With ωB97M-V//r2SCAN+rVV10, we obtain for SiMe3(NHSiMe3) adsorbed on β-Si3N4(0001) with 6.0 F and 6.0 NH per nm² (coverage 0.67 per nm², intact) (remark: not checked against measurements) an E_ads (negative for stable adsorption) of -0.63 eV.
Calculations on pyridine adsorbed on amorphous SiO2 with 4.1 OH per nm² (0.69 intact molecules per nm²) with RPA@PBEsol//r2SCAN+rVV10 (remark: the same calculation in CCSD(T)-corrected RPA+rSE missed its lab check; one small patch, and a learned potential made the glass; the surface is metastable, as it has a lower form) yield an E_ads (negative for stable adsorption) of -0.97 eV.
With rev-vdW-DF2, we obtain for CH3CHCH2* on Si-terminated C54-TiSi2(111) (remark: this method missed its lab check) an adsorption energy (negative values indicate binding) of -0.76 eV and a formation energy referenced to gas-phase CH4 and H2 of 2.07 eV.
Calculations on CoCp(CO)2 adsorbed on bare α-Al2O3(0001) (0.73 intact molecules per nm²) with RPBE-D3//r2SCAN+rVV10 (remark: not checked against measurements) yield an E_ads (negative for stable adsorption) of -1.31 eV.